We ran r2SCAN+rVV10 on ordered Mg₀.₅Zn₀.₅Se (P-4m2) and found that its total magnetic moment per atom is 0.00 Bohr magnetons per atom.
When the potassium copper telluride KCu₄Te₃ (P4/mmm) is calculated with r2SCAN+rVV10, the total magnetic moment per atom is 0.00 Bohr magnetons per atom.
We ran r2SCAN meta-GGA on RhSn (Pnma) and found that its total magnetic moment per atom is 0.00 Bohr magnetons per atom.
We ran r2SCAN+rVV10 on the gold aluminum iodide AuAlI₄ (I-4) and found that its total magnetic moment per atom is 0.00 Bohr magnetons per atom.
When the zinc gallium fluoride ZnGaF₅ (C2/c) is calculated with r2SCAN meta-GGA, the total magnetic moment per atom is 0.00 Bohr magnetons per atom.
We ran r2SCAN+rVV10 on Lu2MgOs (Fm-3m) and found that its total magnetic moment per atom is 0.00 Bohr magnetons per atom.
When potassium fluorohafnate (C2/c) is calculated with r2SCAN meta-GGA, the total magnetic moment per atom is 0.00 Bohr magnetons per atom.
When the barium palladium hydride Ba₅Pd₃H₂ (C2/m) is calculated with r2SCAN meta-GGA, the total magnetic moment per atom is 0.00 Bohr magnetons per atom.
When Mg₃PdGe₄O₁₂ (P1) is calculated with r2SCAN meta-GGA, the total magnetic moment per atom is 0.00 Bohr magnetons per atom.
When the potassium lanthanum fluoride K₃LaF₆ (P2₁/c) is calculated with r2SCAN meta-GGA, the total magnetic moment per atom is 0.00 Bohr magnetons per atom.
When CuPt7O16 (P-1) is calculated with r2SCAN meta-GGA, the total magnetic moment per atom is 0.12 Bohr magnetons per atom.
When Ti(HPO₃)₂ (P-3) is calculated with r2SCAN+rVV10, the total magnetic moment per atom is 0.00 Bohr magnetons per atom.
We ran r2SCAN+rVV10 on the copper gold iodide CuAuI₂ (Cmme) and found that its total magnetic moment per atom is 0.00 Bohr magnetons per atom.
We ran r2SCAN meta-GGA on the zirconium aluminum antimonide ZrAlSb (P4/nmm) and found that its total magnetic moment per atom is 0.00 Bohr magnetons per atom.
When the potassium lutetium yttrium oxide K₂LuYO₄ (P2/m) is calculated with DFT-LDA, the total magnetic moment per atom is 0.00 Bohr magnetons per atom.
When the thorium rhenium boride ThRe₂B₂ (Fddd) is calculated with r2SCAN meta-GGA, the total magnetic moment per atom is 0.00 Bohr magnetons per atom.
We ran r2SCAN meta-GGA on Gd2Cu3 (I4/mmm) and found that its total magnetic moment per atom is 0.00 Bohr magnetons per atom.
We ran DFT (PBEsol) on TiNb4AlSn2 (I4/mcm) and found that its total magnetic moment per atom is 0.00 Bohr magnetons per atom.
When ZrPd (P4/nmm) is calculated with DFT (PBEsol), the total magnetic moment per atom is 0.00 Bohr magnetons per atom.
We ran r2SCAN+rVV10 on ordered Ga₀.₈Al₀.₂As (I-4) and found that its total magnetic moment per atom is 0.00 Bohr magnetons per atom.
When the cesium indium zirconium oxide CsInZr₂O₆ (P-31m) is calculated with r2SCAN+rVV10, the total magnetic moment per atom is 0.00 Bohr magnetons per atom.
We ran r2SCAN meta-GGA on Ba3Ta6Si4O26 (P-62m) and found that its total magnetic moment per atom is 0.00 Bohr magnetons per atom.
We ran r2SCAN+rVV10 on NaLiAgTaS4 (I222) and found that its total magnetic moment per atom is 0.00 Bohr magnetons per atom.
When the barium palladium antimonide BaPd₂Sb₂ (I4/mmm) is calculated with r2SCAN+rVV10, the total magnetic moment per atom is 0.00 Bohr magnetons per atom.